Simulation summary

Formula & Symmetry & Case & Method & Remark & Result \\
\hline
high-temperature La2WO6 & - & biaxially strained by -0.75% in the (001) plane & HISS & - & average electron effective mass 1.40 m_0 \\
Cd3ZnSSe3 & P3m1 & - & PET-MAD-S 1.6 (machine-learned potential) & - & formation energy -0.77 eV atom⁻¹ \\
ZnInAlSeTe3 & P1 & - & r²SCAN & doubtful: it includes the strain energy of another functional's geometry & formation energy -0.60 eV atom⁻¹ \\
Pd3Cu3Ga2 & Pmmm & - & PBEsol & without LO-TO splitting & highest optical phonon frequency at Γ 238 1/cm \\
C20H20F6O4PS12 & P-1 & -0.75% uniaxial strain along [010] & r²SCAN+D3(BJ) & - & DOS within ~0.4 eV of EF 0.067 states/eV per atom \\
Na5CuO2Te & P4/mmm & - & PBEsol & - & compression modulus 35 GPa \\
RbAlS2 & Ama2 & - & HSE06 & - & theoretical VBM–CBM gap 4.22 eV \\
Mg7CuO8 & R-3m & at 5 GPa & r²SCAN & - & magnetic moment 0.06 μB per atom \\